Simulation summary

YNbN2 (space group P3m1), P3m1 order with 25% unlike pairs | HSE06 | computed E$_{gap}$: 0.00 eV